Computed values

Formula & Functional & Remark & Energy of formation from CH₄(g), H₂O(g) and H₂(g) [eV] \\
\hline
CH₂C(C)O/Ru(10-11) adsorption system & r2SCAN+rVV10//rev-vdW-DF2 & the same calculation in rev-vdW-DF2 missed its lab check & 2.72 \\